Computed values

Calculations on RbCsAt₂ in P4/mmm, No. 123 with derived from r2SCAN and from the RPA on the volume (on PBEsol's orbitals) yield a RPA contraction of 4.8 %.